r2SCAN meta-GGA predicts that the 193Ir Mössbauer spectrum of NbIr (P21/m) has an Ir Mössbauer isomer shift with respect to iridium metal of 1.28 mm/s.
r2SCAN meta-GGA predicts that the 193Ir Mössbauer spectrum of NbMnCoIr (Pmmm, #47) has an Ir Mössbauer isomer shift with respect to iridium metal of 1.46 mm/s.